Calculated properties

Q: What does r2SCAN meta-GGA give for Pd3Zn3Al2 (P-62m)?
A: The optical dielectric constant (real part, 633 nm) is -8.6 and the optical dielectric constant (imaginary part, 633 nm) is 18.

Q: What does r2SCAN meta-GGA give for CaRuIrP2 (P3221)?
A: The optical dielectric constant (real part, 633 nm) is 9.9 and the optical dielectric constant (imaginary part, 633 nm) is 18.

Task: estimate the r2SCAN meta-GGA result for MgZn2Ga3 (Cmmm).
Answer: optical dielectric constant (real part, 633 nm) -39 and optical dielectric constant (imaginary part, 633 nm) 29

Task: estimate the r2SCAN meta-GGA result for Sc2Pd3Cu2 (C2/m).
Answer: optical dielectric constant (real part, 633 nm) 1.8 and optical dielectric constant (imaginary part, 633 nm) 16

Task: estimate the r2SCAN meta-GGA result for Ti4Rh5In (P4/mmm).
Answer: optical dielectric constant (real part, 633 nm) 5.4 and optical dielectric constant (imaginary part, 633 nm) 17

Task: estimate the r2SCAN meta-GGA result for ScHfNb2C4 (R3m).
Answer: optical dielectric constant (real part, 633 nm) 5.8 and optical dielectric constant (imaginary part, 633 nm) 16

Q: What does r2SCAN meta-GGA give for CaCu9Ag2 (R-3m)?
A: The optical dielectric constant (real part, 633 nm) is -11 and the optical dielectric constant (imaginary part, 633 nm) is 12.

Task: estimate the r2SCAN meta-GGA result for Sr2MgRh3Zn4 (P-4m2).
Answer: optical dielectric constant (real part, 633 nm) -5.6 and optical dielectric constant (imaginary part, 633 nm) 16

Q: What does r2SCAN meta-GGA give for Ti6AlAs2 (P-62m)?
A: The optical dielectric constant (real part, 633 nm) is -6.5 and the optical dielectric constant (imaginary part, 633 nm) is 18.

Q: What does r2SCAN meta-GGA give for Mg8Ga2Ge (C2/m)?
A: The optical dielectric constant (real part, 633 nm) is -10 and the optical dielectric constant (imaginary part, 633 nm) is 36.

Task: estimate the r2SCAN meta-GGA result for Hf5TaC4 (C2/m).
Answer: optical dielectric constant (real part, 633 nm) 1.6 and optical dielectric constant (imaginary part, 633 nm) 16

Q: What does r2SCAN meta-GGA give for Sr3Hf2ZrAs6 (C2/m)?
A: The optical dielectric constant (real part, 633 nm) is 3.6 and the optical dielectric constant (imaginary part, 633 nm) is 14.

Q: What does r2SCAN meta-GGA give for Hf4InC2Se (P-6m2)?
A: The optical dielectric constant (real part, 633 nm) is 3.9 and the optical dielectric constant (imaginary part, 633 nm) is 16.

Task: estimate the r2SCAN meta-GGA result for Dy6Ni2Sn (Immm).
Answer: optical dielectric constant (real part, 633 nm) -2.2 and optical dielectric constant (imaginary part, 633 nm) 18

Q: What does r2SCAN meta-GGA give for Zr6C5O (C2/m)?
A: The optical dielectric constant (real part, 633 nm) is 5.0 and the optical dielectric constant (imaginary part, 633 nm) is 7.0.

Q: What does r2SCAN meta-GGA give for ZrIrAl (Amm2)?
A: The optical dielectric constant (real part, 633 nm) is -1.9 and the optical dielectric constant (imaginary part, 633 nm) is 23.

Q: What does r2SCAN meta-GGA give for Th7Ir3 (P63mc)?
A: The optical dielectric constant (real part, 633 nm) is -15 and the optical dielectric constant (imaginary part, 633 nm) is 23.

Q: What does r2SCAN meta-GGA give for Ta6NbAl (Pm-3)?
A: The optical dielectric constant (real part, 633 nm) is -6.4 and the optical dielectric constant (imaginary part, 633 nm) is 28.

Q: What does r2SCAN meta-GGA give for Ni7AsP2 (I4/mmm)?
A: The optical dielectric constant (real part, 633 nm) is -3.9 and the optical dielectric constant (imaginary part, 633 nm) is 17.

Task: estimate the r2SCAN meta-GGA result for Ba2Pt4InGa3 (P-4m2).
Answer: optical dielectric constant (real part, 633 nm) -10 and optical dielectric constant (imaginary part, 633 nm) 15

Task: estimate the r2SCAN meta-GGA result for BaPd3Zn9 (C2/m).
Answer: optical dielectric constant (real part, 633 nm) -11 and optical dielectric constant (imaginary part, 633 nm) 14

Q: What does r2SCAN meta-GGA give for PdAu (C2/m)?
A: The optical dielectric constant (real part, 633 nm) is -8.1 and the optical dielectric constant (imaginary part, 633 nm) is 17.

Task: estimate the r2SCAN meta-GGA result for SrRh4Sn6 (I-42m).
Answer: optical dielectric constant (real part, 633 nm) 18 and optical dielectric constant (imaginary part, 633 nm) 24

Task: estimate the r2SCAN meta-GGA result for Sc3NiGe3 (C2/m).
Answer: optical dielectric constant (real part, 633 nm) 5.7 and optical dielectric constant (imaginary part, 633 nm) 15